Computed values

Within HSE06 on r²SCAN geometries, a Zn atom (bonded to 5 O; 3.42 Å from the defect) at an O vacancy holding one H (charge -1; as H on metal; the missing O was bonded to 2 In and 1 Ga; nearest metals In at 2.0 Å, In at 2.3 Å, Ga at 2.4 Å, Ga at 3.0 Å and Zn at 3.5 Å) in amorphous In-Ga-Zn oxide (In:Ga:Zn = 3:1:2) (remark: such values missed their lab check; a learned potential made the glass; metals trap two of the electrons, and in HSE06 such forms are almost never as stable as charge +1) is found to have a quadrupole coupling C_Q of ⁶⁷Zn of 28.5 MHz.